Simulation summary

Hf2Pd4Pt9 (space group P63/mcm), (0001) surface, slab: large by r²SCAN -> r²SCAN adsorption energy of H -0.39 eV, r2SCAN E_ad(OH) 1.11 eV, ΔE(H*) − ΔE(OH*) computed with r2SCAN -1.50 eV
hexagonal potassium carbide (KC6) (space group P6_3/mmc) by r2SCAN+rVV10 -> net magnetization 0.0 μB per atom
cubic tungsten rhenium gallium carbide (W3ReGa2C) (space group Fd-3m) by GGA-PBEsol -> net magnetization 0.0 μB per atom
orthorhombic intermetallic TaNi2Ir (space group Cmcm), (010) facet, spin-paired calculation by r²SCAN -> work function φ 4.9 eV
monoclinic cesium tin telluride (CsSnTe2) (space group C2/m) by r2SCAN+rVV10 -> calculated band gap 0.8 eV
orthorhombic cadmium sulfide (CdS) (space group Cmmm) by r²SCAN -> net magnetization 0.0 μB per atom
rhombohedral titanium telluride (TiTe2) (space group R3m) by r2SCAN+D4 -> volumetric mass density 5.94 g/cm3, N(E_F) 0.302 per eV per atom [experiment: TiTe2 (hexagonal, P-3m1): density 6.34 g/cm³]
tetragonal lanthanum aluminum silicide (LaAlSi) (space group I4_1md) by r2SCAN+rVV10 -> volume per atom 23 Å^3/atom
Ba2PtSe (space group R-3m), elements: metals by r²SCAN -> lowest formation energy of an A_B + B_A antisite defect pair 6.91 eV
tetragonal UBC (space group I4_1/amd) by r²SCAN -> largest atomic magnetic moment 1.08 μ_B, magnetic polarization J 0.03 T, abs(P(E_F)) 1 %, ferromagnetic stabilization energy relative to the lowest competing magnetic order -34 meV per magnetic atom
hexagonal zinc tungsten nitride (ZnWN2) (space group P6_3/mmc), (0001) facet by r²SCAN -> surface energy σ 1.5 J/m^2
orthorhombic lithium molybdenum nitride (Li5Mo7N12) (space group Cmc2_1), neutral V_N center, N-rich growth conditions by r²SCAN -> formation energy 1.1 eV